Computed values

According to DFT-r2SCAN, ZrN (zirconium nitride) (space group Fm-3m, No. 225) (uniaxial deformation normal to the (111) planes, Poisson effect suppressed) has an interatomic distance of the most elongated Zr-N neighbor pair at 0% strain in tension of 2.293 Å, an interatomic distance of the most elongated Zr-N neighbor pair at 1.2% strain in tension of 2.302 Å, an interatomic distance of the most elongated Zr-N neighbor pair at 3% strain in tension of 2.316 Å, an interatomic distance of the most elongated Zr-N neighbor pair at 6% strain in tension of 2.340 Å, an interatomic distance of the most elongated Zr-N neighbor pair at 9% strain in tension of 2.364 Å and an interatomic distance of the most elongated Zr-N neighbor pair at 12% strain in tension of 2.388 Å.